DFT results

## ScAlN2 [P-4m2]
PBE results
cell volume per atom: 12.6 Å^3/atom

## orthorhombic ordered Si₀.₅Ge₀.₂₅Sn₀.₂₅ [Fmm2, No. 42]
PET-OMat-S (machine-learned potential) results
cell volume per atom: 26.1 Å^3/atom